DFT results

| formula | space group | method | result |
|---|---|---|---|
| La12Ni6Sn | Im-3 | r2SCAN | number of electrons per f.u. not assigned to any atom 0.49 |
| La3Cu2Ag | P4/mmm | r2SCAN | Ag 4d orbital occupancy per atom 9.7; barycentre of the filled part of the Ag 4d band referenced to the Fermi energy -5.10 eV |
| Rh2TaIn | I4/mmm | r2SCAN | average QTAIM charge of Rh -0.90 e; average QTAIM charge of Ta 1.39 e; average QTAIM charge of In 0.42 e |
| YPd4Ga8 | I4/mmm | r2SCAN | elastic modulus c11 192 GPa; elastic modulus c12 99.9 GPa; elastic modulus c13 77.3 GPa; elastic modulus c33 186 GPa; elastic modulus c44 45.4 GPa; elastic modulus c66 49.7 GPa |